Cu Σ27(115) with S_i at GB site 1 (3× cell) by r²SCAN -> segregation energy per defect -0.795 eV, boundary energy 0.55 J/m², excess volume 0.570 Å, specific resistance 0.4097 fΩ m²